Calculated properties

When Cu3As (space group P63/mmc) is calculated with DFT (PBEsol), the ρ_calc is 8.75 g/cc, the signed distance to the hull of all other phases (positive above) is 33 meV per atom and the total DOS at the Fermi energy is 0.27 per eV per atom. In experiments on Cu3As (cubic, I-43d), the density is 8 g/cm³.
When NaSn6Ge24WTe32 (space group R3m, rhombohedral) is calculated with r2SCAN+rVV10, the ρ_calc is 6.21 g/cc, the signed distance to the hull of all other phases (positive above) is 70 meV per atom and the cohesive energy Ec is 3.32 eV per atom.
We ran r2SCAN+U on Cs9K3Mn2W4O24 (space group P-3m1, trigonal) and found that its ρ_calc is 4.69 g/cc and its signed distance to the hull of all other phases (positive above) is -1 meV per atom.
We ran r2SCAN+rVV10 on CsKAl6O4N4 (space group P-421m, tetragonal) and found that its ρ_calc is 3.57 g/cc, its signed distance to the hull of all other phases (positive above) is 134 meV per atom and its cohesive energy Ec is 5.55 eV per atom.
We ran r2SCANh on Ca3Ag8NiV16O48 (space group P4, tetragonal) and found that its ρ_calc is 4.09 g/cc and its signed distance to the hull of all other phases (positive above) is 19 meV per atom.
When Mg11ZnSe12 (space group P3m1) is calculated with r2SCAN+rVV10, the ρ_calc is 4.40 g/cc, the signed distance to the hull of all other phases (positive above) is 39 meV per atom and the cohesive energy Ec is 3.63 eV per atom.
We ran r2SCAN+U on Ba4Mn3Po(PO4)8 (space group P-1, triclinic) and found that its ρ_calc is 4.24 g/cc and its signed distance to the hull of all other phases (positive above) is 22 meV per atom.
When ZrIrPt2 (space group P4/mmm, tetragonal) is calculated with r2SCAN meta-GGA, the ρ_calc is 17.54 g/cc, the signed distance to the hull of all other phases (positive above) is 29 meV per atom, the cohesive energy Ec is 7.03 eV per atom and the total DOS at the Fermi energy is 0.67 per eV per atom.